formula & space group & system & functional & remark & result \\
\hline
the aqueous equilibrium [Sc(H2O)7]³⁺ + C5H7O2⁻ ⇌ [Sc(C5H7O2)(H2O)5]²⁺ + 2 H2O & - & ligand, in any protonation state: acetylacetonate & PBE0-D3(BJ)/SMD//B3LYP-D4 with no outer waters & the same calculation in ωB97M-V/SMD missed its lab check; the method's mean absolute error on like measurements is 8.8 log units & lg K for complex formation at 25 °C 21.7 \\
polar orthorhombic (Pca21) HfO2 with La on 12.5% of the cation sites and F on 6.25% of the anion sites & - & stress-free, one quasi-random Hf28La4O60F4 cell, lowest unconstrained path found for polarization reversal in 32 formula units & HSE06 on r²SCAN+rVV10 geometries & not checked against measurements & ferroelectric switching energy barrier 46.8 meV per formula unit \\
Si(100)-(2×1), with one H on each dimer atom & - & C atom (in C4F5; bonded to 2 F and C; 2.6 Å above the adsorbate-free surface's top heavy atom) of reacted hexafluorobutadiene (split into C4F5 (on Si) and F (on Si)), coverage 0.85 per nm² & HSE06 ΔSCF on r²SCAN+rVV10 geometries & not checked against measurements; other products may be lower; less sure, as electrons probably drifted into a level that the hole pulls down & C 1s core-level shift with respect to C bound to 2 F and another C in gaseous C₄F₆ -2.40 eV \\
bare Ru(0001) & - & O atom (bonded to C, and to 2 Ru of the surface) of intact adsorbed butanal, coverage 0.99 per nm² & r²SCAN ΔSCF on r²SCAN+rVV10 geometries & not checked against measurements & core-level O 1s binding-energy shift (relative to O bonded to C in gaseous butanal, after adding the adsorbate-free surface's work function) -2.28 eV; initial-state part of the O 1s shift (relative to O bonded to C in gaseous butanal, after adding the adsorbate-free surface's work function) 2.07 eV; final-state (screening) part of the O 1s shift (relative to O bonded to C in gaseous butanal, after adding the adsorbate-free surface's work function) -4.35 eV \\
elementary step CH₃O* + * → CH₃* + O* on Al₃Ta(110) with Al termination & - & - & harmonic transition-state theory on RPBE//rev-vdW-DF2 & a structure isn't fully relaxed & log10(k_1/s⁻¹), forward step, T = 200 °C -1.3; log10(k_1/s⁻¹), forward step, T = 300 °C 1.4; log10(k_1/s⁻¹), forward step, T = 400 °C 3.3; log10 k_b (s⁻¹ per site, unit coverages) at 300 °C -6.2 \\
amorphous 1:3:2 indium-gallium-zinc oxide & - & O atom (bonded to 1 In and 3 Ga; 2.74 Å from the defect) at interstitial H (charge -1; as H on metal; nearest metals Ga at 1.6 Å, Zn at 1.8 Å, Ga at 3.0 Å, Ga at 3.3 Å and Zn at 3.4 Å) & HSE06 on r²SCAN geometries & such values missed their lab check; a learned potential made the glass; usually not the lowest form at this charge & C_Q(¹⁷O) 1.14 MHz \\
Pt-site Os in free-standing 1T-PtSe₂ single layer & - & - & rev-vdW-DF2 & not checked against measurements & formation energy when neutral (from hcp Os and fcc Pt) 1.96 eV \\
amorphous 4:1:1 indium-gallium-zinc oxide & - & In atom (with a share of the trapped electrons; neighbours O at 2.12, 2.25, 2.27 and 2.64 Å; nearest metal In at 3.19 Å; 2.48 Å from the defect) at interstitial H (charge -1; as a hydroxyl; nearest metals In at 2.5 Å, Zn at 2.6 Å, In at 2.7 Å, In at 2.7 Å and In at 3.0 Å) & LAK ΔSCF on r²SCAN geometries & not checked against measurements; a learned potential made the glass; it may ionize in a larger cell; metals trap two of the electrons, and in HSE06 such forms are almost never as stable as charge +1; without the cell's charged background, about 0.2 eV higher per unit of positive charge & In 3d XPS binding energy shift vs. the mean over In atoms in the defect-free film -0.73 eV \\
acid hydrolysis of the Ga–N bond in the GaN cluster model GaCl₂(H₂O)-NH₂ by aqueous H₃O⁺ & - & 3 additional explicit water molecules, 1 M etchant, hydrolysis & PBE0-D3(BJ)/SMD//B3LYP-D4 & this method missed its lab check; includes the metal's uptake of water; the metal may hold too few waters & complexation free energy at 25 °C (reactant complex minus separated reactants) 9.1 kJ mol⁻¹; Gibbs energy of the transition state relative to the separated reactants (Ga-N breaks and H transfer, 25 °C) 59.7 kJ/mol; Gibbs free energy of the product complex relative to the separated reactants at 25 °C -2.4 kJ mol⁻¹ \\
isolated neutral As–La diatomic system & - & pair energy minus the sum of the isolated-atom energies, lowest state found & scalar-relativistic LDA & not checked against measurements & E_int at R = 2.2 Å -4.077 eV \\
SiH overlayer on Rh(211) & - & cell cross-section 1.07 nm^2 & rev-vdW-DF2 & - & WF at 7.5 per nm² 4.82 eV; Δq_Bader per adsorbate (mean, negative for electron gain) at 7.5 nm⁻² 0.68 e; WF at 9.4 per nm² 4.65 eV; Δq_Bader per adsorbate (mean, negative for electron gain) at 9.4 nm⁻² 0.69 e; WF at 11.2 per nm² 4.50 eV; Δq_Bader per adsorbate (mean, negative for electron gain) at 11.2 nm⁻² 0.67 e \\
amorphous InGaZnO4 & - & Zn atom (neighbours O at 1.94, 1.98 and 2.08 Å; nearest metal In at 2.83 Å; 5.28 Å from the defect) with the most spin in its sphere at an O vacancy holding one H (charge 0; as H on metal; the missing O was bonded to 1 In and 3 Zn; nearest metals Zn at 1.7 Å, Zn at 1.9 Å, Zn at 2.6 Å, In at 2.7 Å and Ga at 3.2 Å) & HSE06 on r²SCAN geometries & a learned potential made the glass; this form is never the stable one in HSE06 & N_s↑ − N_s↓ in the atom's PAW sphere 0.088 electrons; n_p↑ − n_p↓ within the atomic PAW sphere 0.065 electrons; d-orbital spin population in the atom's PAW sphere 0.003 electrons \\
D022 Al3Hf(112) with one adsorbed Cl atom per cell & - & slab cell with in-plane area A = 116 Å^2 & LAK + Boltzmann transport & the same calculation in r2SCAN missed its lab check on pure metals & diffuse scattering fraction 1 - p (0 for specular scattering) 0.863; surface-scattering contribution to the resistivity–thickness product per surface, thick-film limit, averaged over current directions 22.82 μΩ cm nm; thickness-normalized surface resistivity contribution, Δρ·t per surface, thick film, [111̄] current direction 27.34 μΩ cm nm; thickness-normalized surface resistivity contribution, Δρ·t per surface, thick film, [11̄0] current direction 18.31 μΩ cm nm; effective diffuse-scattering area per defect 16.9 Å²; Δ(ρt) relative to the clean surface, per defect per nm² 4.48 μΩ cm nm \\
amorphous In-Ga oxide (In:Ga = 1:1) & - & In atom (bonded to 6 O; 3.39 Å from the defect) at interstitial H (charge +1; as a hydroxyl; nearest metals In at 2.7 Å, In at 2.7 Å, In at 2.7 Å, Ga at 3.0 Å and In at 3.3 Å) & LAK on r²SCAN geometries & such values missed their lab check, which had only other elements; a learned potential made the glass & ¹¹⁵In quadrupole coupling C_Q (eQV_zz/h) 210 MHz \\
gaseous AlHEt2⁻ & - & doublet, anion of: diethylhydridoaluminium & ωB97X-D3(BJ) & the ion is at best metastable & zero-point vibrational energy 3.650 eV \\
gaseous Mo(OMe) & - & name: methoxomolybdenum & binary-encounter-Bethe (BEB) theory on Hartree-Fock orbitals with an ωB97M-V threshold & not checked against measurements; Hartree-Fock's electronic state may differ from DFT's & maximum of the total ionization cross section σ_ion(E) for electron collisions 10.1 Å²; electron kinetic energy at the ionisation cross-section peak (E_peak) 73 eV \\
the gas-phase dissociative ionization e⁻ + WCl3(OH) → WCl3 + OH⁺ + 2 e⁻ & - & - & B2GP-PLYP-D3(BJ)//ωB97X-D3(BJ) & not checked against measurements & thermochemical reaction threshold ΔE(0 K) 17.16 eV \\
WSi2 & I4/mmm & randomly placed B atoms on Si sites, 5.8 per 100 lattice sites, or 9% of the Si sites & DFT-PBEsol & - & root mean square deviation (RMSD) of atomic positions from the lattice sites 0.06 angstrom; largest principal strain against the perfect crystal at equal volume (in any cell, uncertain by up to 2 points) 0.7 % \\
adsorbed SiHI₂ on Si-terminated CoSi₂(111) & - & - & RPBE//rev-vdW-DF2 & the same calculation in rev-vdW-DF2 missed its lab check; some starts fell apart, so it may be short-lived & formation energy relative to HI(g), SiH₄(g) and H₂(g) -1.65 eV \\
attack of HF(aq) that breaks the Si–N bond of Si(NH₂)F₂-NH₂ (a cluster representing silicon nitride) & - & extra explicit waters: 3, etchant: 1 M, mechanism: associative & ωB97M-V/SMD//B3LYP-D4 & this method missed its lab check & third-intermediate (adduct) electronic energy relative to the reactants at infinite separation -129.0 kJ mol⁻¹; electronic energy of the fourth transition state relative to the separated reactants (Si-F forms) -100.2 kJ/mol; relative electronic energy of intermediate 4 (adduct, separated reactants = 0) -186.3 kJ mol⁻¹; relative electronic energy of the Si–N bond-breaking transition state TS5 (separated reactants as zero) -122.9 kJ mol⁻¹; electronic energy of the exit-channel complex relative to the separated-reactant asymptote -147.7 kJ mol⁻¹ \\
amorphous SiO2 with 4.1 OH per nm² & - & reaction O-H* + AlMe2(OiPr) → O-AlMe2* + iPrOH (AlMe2(OiPr) = isopropoxodimethylaluminium) at a full inhibitor layer of (dimethylamino)trimethylsilane (bound by SiMe3(NMe2) + H* → SiC3H9* + C2H7N; 2.8 per nm²), 1.45 nm² cell, gas at 10 Pa & transition-state theory on HSE06-D3(BJ)//r²SCAN+rVV10 & not checked against measurements; one patch of a glass that a learned potential made; the slab has a lower form; with estimated vibrations & log10 of the net rate per site in s⁻¹ at 150 °C, for this reaction in the absence of competing ones -6.9; log10 of the net rate per site in s⁻¹ at 250 °C, for this reaction in the absence of competing ones -6.5; log10 of the net rate per site in s⁻¹ at 350 °C, for this reaction in the absence of competing ones -6.1 \\
organosilicate glass (SiCOH) with 25% of the bridging O atoms replaced by CH₂ (Si₃₂C₁₆O₄₈H₃₂ supercell) & - & one NH3 molecule, guest stationary in the most stable position of one cell, its centre 2.43 Å from the nearest atom of the empty glass, nearest guest–host pair H–O at 2.31 Å & r²SCAN+rVV10 & the glass is a bond-switching model & highest harmonic eigenfrequency of the guest with the glass immobilised 3550 cm^-1; ω_harm of the guest (2nd highest mode, fixed host) 3540 cm^-1; 3rd highest harmonic frequency from the guest-only partial Hessian 3430 cm^-1; ω_harm of the guest (4th highest mode, fixed host) 1650 cm^-1; ω_harm of the guest (5th highest mode, fixed host) 1650 cm^-1; ω_harm of the guest (6th highest mode, fixed host) 1090 cm^-1 \\
bare TiN(100) slab & - & reaction TiCl4 → TiCl3* + Cl*, simulation cell cross-section 1.16 nm² & r²SCAN+rVV10 & this method missed its lab check on barriers; a structure isn't fully relaxed; the path was followed in a higher electronic state & energy barrier with respect to the adsorbed state 1.26 eV; transition-state energy relative to the separated reactants -3.12 eV \\
TiAl2 & I41/amd & r2SCAN structure & r²SCAN + Boltzmann transport with a constant mean free path & this method missed its lab check; the bands' parts of the mean Hall coefficient nearly cancel, so unequal scattering could change even its sign; so anisotropic that a polycrystal's value can lie far from the mean & effective carrier density derived from the magnitude of the averaged Hall coefficient at 295 K 4.08 ×10²² cm⁻³; Hall mobility at 295 K normalized to a 1 nm mean free path 0.737 cm2/V·s \\